With DFT (PBE), we obtain for PtAuSn2 (P-3m1) a C13 of 75.03 GPa, a C33 of 159.4 GPa, a C44 of 30.07 GPa, a Hill-averaged Poisson ratio of 0.376, an aggregate compressional wave velocity VP of 3.297 km/s and an aggregate shear-wave velocity VS of 1.469 km/s.

With PBE+D3(BJ), we obtain for BiSbSe₂Te (R3m) a C13 of 26.22 GPa, a C33 of 47.46 GPa, a C44 of 32.59 GPa and a Hill-averaged Poisson ratio of 0.244.

With DFT (PBEsol), we obtain for Mg₃SeTe₂ (P3̄m1) a C13 of 32.19 GPa, a C33 of 98.88 GPa and a C44 of 37.34 GPa.

Calculations on HgMgS₂ (R3m) with vdW-DF-cx yield a C13 of 42.11 GPa, a C33 of 78.48 GPa, a C44 of 11.74 GPa, a Hill-averaged Poisson ratio of 0.392, an aggregate compressional wave velocity VP of 3.909 km/s and an aggregate shear-wave velocity VS of 1.645 km/s.

With DFT-LDA, we obtain for TaNbSi₂ (P4/mmm) a C13 of 47.43 GPa, a C33 of 421.3 GPa, a C44 of 30.09 GPa, a Hill-averaged Poisson ratio of 0.324, an aggregate compressional wave velocity VP of 5.601 km/s and an aggregate shear-wave velocity VS of 2.861 km/s.

With DFT (PBE), we obtain for zinc silicon nitride (ZnSiN₂) (P3m1) a C13 of 76.82 GPa, a C33 of 367.4 GPa, a C44 of 72.17 GPa, a Hill-averaged Poisson ratio of 0.268, an aggregate compressional wave velocity VP of 7.849 km/s and an aggregate shear-wave velocity VS of 4.420 km/s.

With DFT (PBEsol), we obtain for ZnCd₂MgS₄ (P3m1) a C13 of 45.06 GPa, a C33 of 108.6 GPa, a C44 of 16.40 GPa, a Hill-averaged Poisson ratio of 0.359, an aggregate compressional wave velocity VP of 4.697 km/s and an aggregate shear-wave velocity VS of 2.200 km/s.

Calculations on Sn₂CGe (P4̄m2) with DFT (PBE) yield a C13 of 45.12 GPa, a C33 of 105.1 GPa and a C44 of 49.03 GPa.